{"formula": "Si on C's site near the interface of SiO2 on the polar faces of 4H-SiC (model 3)", "case": "3.8 Å into the 4H-SiC from interface 1, the Si face, (0001), of 4H-SiC against SiO2, at a site bonded to 4 Si", "xc": "HISS", "remark": "one site in one model; the same calculation in HSE06 missed its lab check", "disproportionation energy U_eff for 2 D^q → D^(q+1) + D^(q−1), q = +1 [eV]": 0.66}